Simulation summary

Task: estimate the HSE06 on r2SCAN geometries result for an H atom (neighbours Ga at 1.65 Å (which has 5 O), Ga at 1.72 Å (4 O); nearest O at 2.43 and 2.43 Å) at interstitial H (charge -1; as H on metal; nearest metals Ga at 1.6 Å, Ga at 1.7 Å, Ga at 2.7 Å, Ga at 3.1 Å and Ga at 3.1 Å) in In-Ga-O in the amorphous phase (In:Ga at. ratio 1:5) (remark: such values missed their lab check, which had only other elements; a learned potential made the glass; usually not the lowest form at this charge).
Answer: nuclear quadrupole coupling constant C_Q of ²H 0.083 MHz and electric field gradient asymmetry parameter 0.33

Q: What does r2SCAN give for an H atom (neighbours Zn at 1.59 Å (which has 3 O), Zn at 1.65 Å (3 O); nearest O at 2.64 and 2.68 Å) at an O vacancy holding one H (charge -1; as H on metal; the missing O was bonded to 1 Ga and 3 Zn; nearest metals Ga at 1.7 Å, Zn at 1.9 Å, Zn at 2.1 Å, Zn at 2.3 Å and Ga at 3.5 Å) in Ga-Zn-O in the amorphous phase (Ga:Zn at. ratio 1:2) (remark: such values missed their lab check, which had only other elements; a learned potential made the glass; metals trap two of the electrons, and in HSE06 such forms are almost never as stable as charge +1)?
A: The nuclear quadrupole coupling constant C_Q of ²H is 0.072 MHz and the electric field gradient asymmetry parameter is 0.47.

Task: estimate the LAK on r2SCAN geometries result for an H atom (of a hydroxyl; nearest O at 0.970 and 2.46 Å; its O has Zn at 2.07 Å (which has 4 O), In at 2.27 Å (6 O), In at 2.37 Å (6 O)) at interstitial H (charge +1; as a hydroxyl; nearest metals Zn at 2.4 Å, In at 2.7 Å, In at 2.7 Å, In at 2.8 Å and Zn at 2.9 Å) in In-Ga-Zn oxide (amorphous, 2:1:2 metal atomic ratio) (remark: such values missed their lab check, which had only other elements; a learned potential made the glass).
Answer: nuclear quadrupole coupling constant C_Q of ²H 0.294 MHz and electric field gradient asymmetry parameter 0.02

Task: estimate the r2SCAN result for an H atom (neighbours Zn at 1.65 Å (which has 4 O), Zn at 1.69 Å (3 O); nearest O at 2.41 and 2.65 Å) at interstitial H (charge -1; as H on metal; nearest metals Zn at 1.7 Å, Zn at 1.7 Å, Ga at 2.6 Å, Ga at 3.1 Å and In at 3.3 Å) in In-Ga-Zn oxide (amorphous, 1:4:1 metal atomic ratio) (remark: such values missed their lab check, which had only other elements; a learned potential made the glass; usually not the lowest form at this charge; the sign means little, as η is near 1).
Answer: nuclear quadrupole coupling constant C_Q of ²H -0.043 MHz and electric field gradient asymmetry parameter 0.97

Q: What does r2SCAN give for an H atom (of a hydroxyl; nearest O at 0.982 and 1.83 Å; its O has Ga at 1.85 Å (which has 4 O), Zn at 2.12 Å (4 O)) at interstitial H (charge +1; as a hydroxyl; nearest metals Ga at 2.3 Å, Zn at 2.4 Å, Zn at 2.8 Å, Ga at 3.0 Å and Ga at 3.3 Å) in amorphous Ga-Zn oxide (Ga:Zn = 5:1) (remark: such values missed their lab check, which had only other elements; a learned potential made the glass)?
A: The nuclear quadrupole coupling constant C_Q of ²H is 0.239 MHz and the electric field gradient asymmetry parameter is 0.11.

Task: estimate the HSE06 on r2SCAN geometries result for an H atom (neighbours Zn at 1.76 Å (which has 4 O), In at 2.01 Å (4 O); nearest O at 2.63 and 2.80 Å) at interstitial H (charge -1; as H on metal; nearest metals Zn at 1.8 Å, In at 2.0 Å, In at 3.3 Å, In at 3.3 Å and In at 3.4 Å) in In-Zn-O in the amorphous phase (In:Zn at. ratio 5:1) (remark: such values missed their lab check, which had only other elements; a learned potential made the glass; usually not the lowest form at this charge).
Answer: nuclear quadrupole coupling constant C_Q of ²H 0.050 MHz and electric field gradient asymmetry parameter 0.30